crystal & space group & case & functional & remark & result \\
\hline
clean W(110) surface & - & reaction [C4H11O3P]* + Ru(tmm)(CO)3 → [C4H11O3P]Ru(tmm)(CO)2* + CO (Ru(tmm)(CO)3 = tricarbonyl(trimethylenemethane)ruthenium) at a full inhibitor layer of butylphosphonic acid (bound by BuPO3H2 → PC4H10O3* + ½ H2; 5.4 per nm²), less one molecule per cell,, 1.48 nm² supercell, gas pressure 10 Pa & transition-state theory on r2SCAN+rVV10 & not checked against measurements; a structure isn't fully relaxed; from a constrained structure, not a true saddle; the reference layer relaxed to a lower form; with estimated vibrations & log10 of the frequency factor for reaction of the adsorbed molecule in s⁻¹ at 250 °C 10.3; log10 of the rate constant from the adsorbed state in s⁻¹ at 250 °C -28.2 \\
aqueous cleavage of the Si-O bond of Si(OH)2-O in the ring Si(OH)2O(Si(OH)2O)3 (a cluster model of SiO2) by HF2⁻ & - & microsolvated by 3 extra waters, 1 mol/L etchant, associative route & LC-ωPBE-D3(BJ)/SMD//B3LYP-D4 & this method missed its lab check & ΔG‡ at 25 °C (maximum rise in G from the reactants or any prior minimum) 52.2 kJ mol⁻¹; log10 of the Eyring rate constant per bond (s⁻¹) at 25 °C and 1 M etchant 3.6 \\
As dangling bond (backed by one Al, one Ga and one In) with added Cl near the interface of Al2O3 on As-terminated In0.5Ga0.5As(001) & - & 0.8 Å into In$_{0.5}$Ga$_{0.5}$As from its As-terminated (001) underside, which forms interface 2 with Al$_2$O$_3$ & r2SCAN meta-GGA & one site in one model; one charge is only metastable; a lower structure may be missing; the passivant doesn't stay bonded at the defect; includes a wider rearrangement of the stack; the defect moves or rebonds away from this site; the same calculation in HSE06 missed its lab check & E$_t$ − E$_v$ (-1/-2), In$_{0.5}$Ga$_{0.5}$As -0.11 eV \\
aqueous Si-N bond rupture in the Si(OSiH$_3$)$_2$(NH$_2$)-NHSiH$_3$ cluster model of Si oxynitride with H$_3$PO$_4$ as the etching species & - & microsolvated by 3 extra waters, 1 mol/L etchant, associative route & B3LYP-D4/C-PCM & this method missed its lab check; probably overstates the barrier, as another protonated group would leave first; ωB97M-V's Si-N barriers are far below those from measured etch rates & ΔG(lower → upper point) at T = 25 °C using the barrier-determining pair from ωB97M-V 19.6 kJ mol⁻¹ \\
alpha-quartz SiO$_2$ & P3$_2$21 & nearest-neighbor H$_{\mathrm{i}}$–H$_{\mathrm{i}}$ pair, net spin moment: 1 μB for charge -1, 0 μB for charge -2 & DD-r2SCAN & one charge is never the lowest (negative U); the pair isn't bound at some charges; one vibration describes it poorly; such barriers missed their lab check, and real ones can be far lower & classical thermal barrier for electron capture from the 1D configuration-coordinate model, starting charge state -1 0.01 eV; Marcus barrier height for electron trapping at the defect with charge -1 0.00 eV; hole capture barrier from Marcus theory (initial charge state -2) 2.24 eV \\
HCOO(ads) on Mo(321) & - & - & optB88-vdW//rev-vdW-DF2 & the same calculation in rev-vdW-DF2 missed its lab check & energy of formation from H$_2$O(g), CH$_4$(g) and H$_2$(g) -0.59 eV \\
gaseous Se(NH2) & - & name: amidoselenium & ωB97X-D3(BJ) & - & ZPVE 0.672 eV \\
clean Ir(111) surface & - & etch step CF4(g) → CF3 (on 1 Ir) + F (on 1 Ir) (CF4 breaking its C-F bond), A = 1.02 nm² per surface cell & RPBE//r2SCAN+rVV10 & not checked against measurements & reactant adsorption energy before reaction (negative means binding) 0.18 eV; energy of the product relative to the separated reactants 0.72 eV \\
a-InGaZnO$_4$ & - & O atom (bonded to 3 In and 1 Zn; 3.14 Å from the defect) at an O vacancy holding one H (charge +1; as H on metal; the missing O was bonded to 2 In and 1 Zn; nearest metals In at 2.0 Å, In at 2.2 Å, Zn at 2.6 Å, Ga at 3.4 Å and Ga at 3.6 Å) & LAK on r2SCAN geometries & such values missed their lab check; a learned potential made the glass; includes a lasting rearrangement of the glass & NQCC C_Q for ¹⁷O -0.89 MHz \\
isolated Mo⁰–Ag⁰ atom pair & - & lowest-lying state found, classical elastic scattering, repulsive part of the interaction, vs. relative kinetic energy & scalar-relativistic r2SCAN & not checked against measurements & momentum-transfer cross section at 100 eV 4.87 Å²; momentum-transfer cross section at 300 eV 3.12 Å²; momentum-transfer cross section at 1000 eV 1.81 Å²; momentum-transfer cross section at 3000 eV 0.982 Å² \\
β-Si$_3$N$_4$(0001) slab terminated by 6.0 NH$_2$ and 6.0 NH per square nanometer of surface & - & Hf atom (in C9H17HfN2; bonded to 2 N and 5 C, and to N of the surface) of the adsorbed product of the step N-H* + HfCp(NMe2)3 → N-Hf(C5H5)(NMe2)2* + HNMe2, 0.67 nm⁻² coverage & r2SCAN on r2SCAN+rVV10 geometries & the product may have lower forms & ground-state QTAIM charge of Hf 2.31 e; final-state Bader charge of Hf, including the core-hole charge 2.26 e; change in adsorbate Bader electron population from the ground state to the core-hole state (overestimates electron transfer) 0.29 \\
O$_2$_S in free-standing monolayer 1T-PtS$_2$ & - & - & r2SCAN+rVV10 & a lower bound, as the guest's own compounds aren't counted; not checked against measurements & E$_f$ (q = 0, Pt-rich, μ_O from O$_2$ gas) -1.46 eV; E$_f$ (q = 0, S-rich, μ_O from O$_2$ gas) -0.91 eV \\
(CH3)3CNH adsorbed on Si-terminated hexagonal MoSi2(10-11) & - & - & r2SCAN+rVV10//rev-vdW-DF2 & the same calculation in rev-vdW-DF2 missed its lab check & energy of formation from CH$_4$(g), NH$_3$(g) and H$_2$(g) 1.46 eV \\
the transition state of the gas-phase ligand exchange WCl6 + SiH(CH3)3 → WHCl5 + SiCl(CH3)3 & - & singlet path & ωB97X-D3(BJ) & - & breaking W–Cl bond length 2.48 Å; Mayer bond order of the breaking W–Cl bond 0.74; breaking Si–H bond length 1.68 Å; Mayer bond order of the breaking Si–H bond 0.34; incipient W–H bond distance 1.76 Å; BO_Mayer(W–H) of the forming bond 0.51 \\
W$_3$CoB$_3$ & Cmcm & r2SCAN-optimized geometry with lattice parameters a < b < c & DFT (PBEsol) & - & ρ₀λ product along a (constant mean free path approximation) 17.1 ×10⁻¹⁶ Ω m²; product of bulk resistivity and electron mean free path for current along b, with constant mean free path 24.3 ×10⁻¹⁶ Ω m²; ρ₀λ product along c (constant mean free path approximation) 13.0 ×10⁻¹⁶ Ω m²; resistivity times electron mean free path (same λ for all states, from the directional mean of the conductivity) 17.0 ×10⁻¹⁶ Ω m² \\
wurtzite ZnO & P6$_3$mc & point defect P$_{\mathrm{Zn}}$, charge state +3, free-carrier scattering neglected, defect concentration 1 × 10²⁰ cm⁻³ & HSE06 (partly with r2SCAN force constants) + T-matrix and Boltzmann transport & the same calculation in r2SCAN missed its lab check on dopants that give free carriers; the defect's scattering is probably a little low; the longest shear waves are probably too slow & ⟨τ$_{ph}$-def⁻¹⟩ at 0.5 THz (IFC perturbation only) 0.095 ns⁻¹; ⟨τ$_{ph}$-def⁻¹⟩ at 1 THz (IFC perturbation only) 1.5 ns⁻¹ \\
wurtzite Al$_{0.67}$Sc$_{0.33}$N alloyed with Lu at 8.33% of the cation sites & - & zero external stress, random alloy modelled by one Al$_{28}$Sc$_{16}$Lu$_4$N$_{48}$ SQS & r2SCAN+rVV10 & - & V/N$_{cation}$ 23.87 Å³; c/a 1.508; average internal structural parameter u 0.3999 \\
1L H-WSTe (Te-W-S, Te side down) on 1L WSe$_2$ in the AbA CaC configuration & - & anion positions in capital letters, lowest plane first, strained to remove the lattice mismatch & DFT-LDA & not checked against measurements & E$_v$ vs. top-surface vacuum level -6.022 eV; vacuum-aligned CBM (top-side vacuum reference) -4.969 eV \\
interstitial H near the interface of a-SiO$_2$ on a-InGaZnO$_4$ (interface model 2) & - & 4.0 Å from interface 2 in a-SiO$_2$, bonded to 1 O for q = +1 and to 1 Si for q = -1 & HSE06 hybrid DFT & one site in one model & total spin magnetic moment (q = -1) 0.00 μ_B; minimum bond length at the H atom (H–Si bond), charge state -1 1.457 Å; intrinsic atomic orbital charge, H atom, q = -1 -0.18 e \\
amorphous Al2O3 with 7.2 OH per nm² & - & C atom (bonded to H and 2 C, and to Al of the surface) of intact adsorbed MgCp2, coverage 0.90 per nm² & r2SCAN on r2SCAN+rVV10 geometries & one small patch, and a learned potential made the glass; the surface is metastable, as it has a lower form; partly dissociated, with a bond stretched by over 18%; a bond of the surface opens & ground-state QTAIM charge of C -0.52 e; final-state Bader charge of C, including the core-hole charge -1.38 e; change in adsorbate Bader electron population from the ground state to the core-hole state (overestimates electron transfer) 0.15 \\
otherwise hydrogen-covered (000$\bar{1}$) face of 4H-SiC with bilayer steps & - & reaction CH3* + H* → CH4(g) (recombinative desorption) at two neighbouring atoms of a step's edge (Si-CH3 and Si-H), lateral cell area of 2.62 nm² & ωB97M-V//r2SCAN+rVV10 & r2SCAN+rVV10 missed its lab check on barriers; a spin crossing wasn't calculated; a state with two lone dangling bonds may have a lower, spin-polarized form; a structure isn't fully relaxed; its electronic state is in doubt & reverse reaction barrier relative to the adsorbed product state 0.70 eV \\
TaBr4 adsorbed on N-terminated ε-TaN(10-11) & - & - & rev-vdW-DF2 & this method missed its lab check; some starts fell apart, so it may be short-lived & adsorption energy E$_{ads}$ (negative = bound) -5.45 eV; E$_{form}$ (ref. Ta(s), HBr(g), H$_2$(g)) -7.77 eV \\
free-standing ZrO$_2$ slab (parent phase: polar orthorhombic Pca21, orientation: (111), cation layers: 5) & - & bulk P along [001], H$_2$O surface density of 1 per 46 Å² on each of the two faces & r2SCAN+rVV10 & this method missed its lab check; includes the effect of the field from its faces' net charge; it may have no barrier to the lower form; only metastable & ΔE$_{ads}$ per H$_2$O vs. the bare slab (exothermic if negative) -1.669 eV \\
clean C54-TiSi$_2$(001) relative to a-HfO$_2$ with a surface coverage of 6.7 OH nm⁻² & - & initial uptake of tetrakis(dimethylamido)hafnium after the inhibitor butanal (100 Pa; a layer with a one-molecule gap in each cell wherever it stays), precursor partial pressure 10 Pa & transition-state theory on r2SCAN+rVV10 (no better than guessing on published processes) & this method missed its lab check on sticking probabilities; first steps on ideal surfaces, not a film's selectivity; one patch of a glass that a learned potential made; the limits are for a further step that takes 1 s or no time; the slab has a lower form; this approach missed its lab check on selectivity; uptake on HfO2 is rough; uptake on TiSi2(001) is rough & lower bound of log10 of the TiSi$_2$(001)-to-HfO$_2$ uptake-rate ratio at 150 °C -14.8; lower bound of log10 of the TiSi$_2$(001)-to-HfO$_2$ uptake-rate ratio at 250 °C -14.1; upper bound on log10(r_TiSi$_2$(001)/r_HfO$_2$) at 150 °C -12.7; upper bound on log10(r_TiSi$_2$(001)/r_HfO$_2$) at 250 °C -12.4 \\
amorphous In-Ga-Zn oxide (In:Ga:Zn = 1:3:2) & - & Ga atom (bonded to 5 O; 3.95 Å from the defect) at interstitial H (charge -1; as H on metal; nearest metals In at 1.8 Å, Ga at 2.7 Å, Ga at 2.7 Å, Zn at 2.8 Å and Zn at 2.9 Å) & r2SCAN meta-GGA & not checked against measurements; a learned potential made the glass; usually not the lowest form at this charge; without the cell's charged background, about 0.2 eV higher per unit of positive charge; with the core hole its sign may differ & initial-state contribution to the Ga 1s binding energy shift from the average over Ga atoms in the defect-free film -0.17 eV; initial-state gallium 1s core-electron binding energy minus that of the same atom without the defect 0.02 eV \\
amorphous phase of In-Ga-Zn-O with 4:1:1 cation stoichiometry & - & O atom (bonded to 2 In and 2 Zn; 3.11 Å from the defect) at an O vacancy (charge +2; the missing O was bonded to 1 In, 1 Ga and 2 Zn; nearest metals In at 2.3 Å, Zn at 2.4 Å, Zn at 2.5 Å, Ga at 3.1 Å and Zn at 3.2 Å) & HSE06 on r2SCAN geometries & such values missed their lab check; a learned potential made the glass; includes a lasting rearrangement of the glass & NQCC C_Q for ¹⁷O -1.86 MHz \\
m-HfO$_2$ & - & point defect S$_{\mathrm{O}}$, neutral defect at a three-coordinate O site, S displaced from the site on relaxation, 1×10²⁰ defects per cm³, isotropic average & PBEsol (partly with r2SCAN force constants) + T-matrix and Boltzmann transport & the same calculation in r2SCAN missed its lab check; the host's anharmonic force constants fit less well than usual & phonon thermal conductivity at 300 K with the defect's mass mismatch but unchanged force constants 13.0 W/(m K); LTC at 300 K with the defect modelled solely by changes in interatomic force constants 11.3 W/(m K) \\
hydrogen-covered Si(001)-(2×1) surface, apart from the reaction site, with one arsenic atom directly underneath that site & - & reaction Si2H6(g) → SiH3* + SiH3* (dissociative adsorption) at the two atoms of one dimer (bare Si and bare Si), lateral cell area of 2.36 nm² & transition-state theory on rev-vdW-DF2//r2SCAN+rVV10 & r2SCAN+rVV10 missed its lab check on barriers; a lower path may exist & log10 of the rate coefficient in s⁻¹ for crossing the barrier out of the adsorbed state at 800 °C 7.1; log10 of the rate coefficient in s⁻¹ for crossing the barrier out of the adsorbed state at 1000 °C 8.0 \\
non-polar orthorhombic (Pbcn) Hf0.5Zr0.5O2 with Ti on 6.25% of the cation sites & - & clamped to the polar phase's (001) plane at -2% biaxial strain, in its own lowest orientation, one quasi-random Hf15Zr15Ti2O64 cell & HSE06 on r2SCAN+rVV10 geometries & not checked against measurements & highest occupied electronic level measured from that of the polar Pca2_1 film, with energies lined up at the anions -0.41 eV; conduction-band offset relative to the polar Pca21 film (anion-aligned) 0.14 eV \\
the reaction star-C4* → CCC* + C* on Si-terminated MnP-type RhSi(011) (axes b < a < c) & - & star-C4: three bare carbon atoms around a fourth & RPBE//rev-vdW-DF2 & not checked against measurements & reaction energy with each species adsorbed separately -0.43 eV \\
F-adsorbed monolayer MoS$_2$ at a coverage of 1.4 F nm⁻² & - & A = 1.40 nm² per surface cell & HSE06//r2SCAN+rVV10 & - & valence band maximum of the slab relative to vacuum -6.59 eV; LUMO level of the slab relative to vacuum -4.55 eV \\
clean Cu(111) surface & - & reaction HfCp(NMe2)3 → Hf(C5H5)(NMe2)2* + NMe2* (HfCp(NMe2)3 = (cyclopentadienyl)tris(dimethylamido)hafnium) at a full inhibitor layer of trichloro(propyl)silane (bound by Si(nPr)Cl3 → SiC3H7Cl2* + Cl*; 2.0 per nm²), 1.48 nm² supercell, gas pressure 10 Pa & transition-state theory on rev-vdW-DF2//r2SCAN+rVV10 & not checked against measurements; an unconfirmed saddle; the inhibitors move aside, over an unknown barrier; with estimated vibrations & log10 of the rate constant from the adsorbed state in s⁻¹ at 250 °C -5.7 \\